r²SCAN+rVV10 predicts that Bi3Ca7O2 (space group Cmmm) has a unscreened plasma energy of free electrons of 2.15 eV, a least unscreened plasma energy over polarisations of 0.80 eV, a lowest plasmon of 8.94 eV, a sunlight absorbed by an opaque piece of 68 %, a daylight through a 10 nm film of 48 % and a width of hyperbolic range of 0.00 eV.

r²SCAN predicts that t-CPPD (Ca2P2O7·2H2O) has a bulk over shear modulus of 1.72, a longitudinal sound speed of 5.88 km/s, a transverse sound speed of 3.36 km/s, a mean sound speed of 3.74 km/s, a Debye temperature of 500 K and a minimum lattice thermal conductivity of 1.4 W/(m K).

r²SCAN predicts that Ba2Au3InGe4 (space group P-4m2) has a nearest neighbours (Au–Ge) of 2.61 Å, a nearest neighbours (In–Ge) of 2.79 Å and a nearest neighbours (Ba–Ge) of 3.50 Å.

r²SCAN gives Al3Rh2NiZr2Hf (space group Amm2) an electrons per atom (filled shells, Rh 4d) of 8.3, a band centre from the Fermi level (filled shells, Rh 4d) of -3.15 eV, an electrons per atom (filled shells, Al 3p) of 2.4 and a band centre from the Fermi level (filled shells, Al 3p) of -3.01 eV.

r²SCAN gives ZnPt3Ta2 (space group P4/mmm) a reflectance (450 nm) of 54 %, a reflectance (550 nm) of 62 %, a reflectance (633 nm) of 61 % and a reflectance (650 nm) of 61 %.

r²SCAN gives PaO(PO4) (space group C2/c) a volume of 15.8 Å³ per atom.

r²SCAN shifted to the HSE06 gap predicts that TlNaF4 (space group P4/mmm) has a refractive index at long wavelengths of 1.61, an electronic permittivity of 2.61, a refractive index at 589 nm of 1.64, a birefringence at long wavelengths of 0.023, a birefringence at 589 nm of 0.026 and a Abbe number of 32.

r²SCAN+rVV10 gives SnHg2SiAs4 (space group I-4) a mean Bader basin volume (Hg) of 27.4 Å³, a mean Bader basin volume (Sn) of 24.8 Å³, a mean Bader basin volume (Si) of 14.1 Å³ and a mean Bader basin volume (As) of 28.3 Å³.

r²SCAN+rVV10 gives Cd2SeS (space group I-42d) an electron density of states mass of 0.12 m_e, an effective density of conduction states at 300 K of 1.1e+18 per cm³, a distance to the next conduction band of 2.23 eV, a hole mass of 0.82 m_e, a hole density of states mass of 1.5 m_e and an effective density of valence states at 300 K of 4.7e+19 per cm³.

r²SCAN predicts that AlPdRhTi (space group I-4m2) has an interband ε2 (3 eV) of 21 and an interband ε2 (5 eV) of 8.6.

r²SCAN gives MgScLa6 (space group P4/mmm) a nearest neighbours (La–La) of 3.64 Å, a nearest neighbours (La–Sc) of 3.64 Å and a nearest neighbours (La–Mg) of 3.65 Å.

r²SCAN gives Pt2Mg (space group Pnma) a states at Fermi level with spin-orbit coupling of 0.45 per eV per atom and a cohesive energy with spin-orbit coupling of 4.67 eV/atom.

r²SCAN gives Al5Pt4La2 (space group Fmmm) an electrons per atom (filled shells, La 5d) of 2.1, a band centre from the Fermi level (filled shells, La 5d) of -2.62 eV, an electrons per atom (filled shells, La 4f) of 0.2, a band centre from the Fermi level (filled shells, La 4f) of -2.15 eV, an electrons per atom (filled shells, Pt 5d) of 9.0 and a band centre from the Fermi level (filled shells, Pt 5d) of -3.76 eV.

r²SCAN predicts that SnRu2La2 (space group C2/c) has a quadrupole coupling size (Ru) of 10.9 MHz, a highest NQR line (Ru) of 2.93 MHz, a field gradient Vzz (Sn) of -9.44 ×10²¹ V/m² and a field gradient's asymmetry (Sn) of 0.11.

r²SCAN gives Rh3V (space group Pmmn) a field gradient Vzz (V) of 1.22 ×10²¹ V/m², a field gradient's asymmetry (V) of 0.35, a quadrupole coupling size (V) of 1.54 MHz and a highest NQR line (V) of 0.325 MHz.

r²SCAN+U gives GaCu2LaCa2O7 (space group P1) an electrons per atom (filled shells, La 5d) of 1.2, a band centre from the valence band top (filled shells, La 5d) of -3.44 eV, an electrons per atom (filled shells, La 4f) of 0.2, a band centre from the valence band top (filled shells, La 4f) of -2.37 eV, an electrons per atom (filled shells, Cu 3d) of 9.2 and a band centre from the valence band top (filled shells, Cu 3d) of -3.93 eV.